- fluorinated (-111)-oriented surface of monoclinic-phase HfO₂ with fluorine at 18.3 atoms per square nanometre, one impact of a neutral 50 eV Ne atom, incidence along the surface normal, impact parameter 1.14 Å with respect to F at height 1.0 Å and 1.30 Å with respect to Hf at depth 0.5 Å, surface temperature 0 K, depth counted downward from the top host atom: r2SCAN molecular dynamics (remark: one trajectory, not a mean) projectile depth at 435 fs 1.06 Å